Crystal, Space group, System, Functional, Work function [eV]
Pd2 Te3(10-10) slab, "P-3m1, No. 164", film thickness 14.2 Å, PBEsol, 4.78